With r²SCAN, we obtain for BaCuP (P6_3/mmc) a D(EF) of 0.077 per eV per atom.
Calculations on Ag3Ga2Sn (Cmcm) with r²SCAN yield a D(EF) of 0.34 per eV per atom.
Calculations on hcp silver with r²SCAN yield a D(EF) of 0.27 per eV per atom.
Calculations on bismuth antimonide (R3m) with r2SCAN+rVV10 yield a D(EF) of 0.021 per eV per atom.
Calculations on YRh4Ge2 (Pnma) with r²SCAN yield a D(EF) of 0.37 per eV per atom.
Calculations on Sc2RhGe2 (C2/m) with r²SCAN yield a D(EF) of 0.41 per eV per atom.
Calculations on NiCoRhO4 (P4_122) with r2SCAN+U yield a D(EF) of 0.38 per eV per atom.
With r²SCAN, we obtain for MnSnS2 (R-3m) a D(EF) of 0.45 per eV per atom.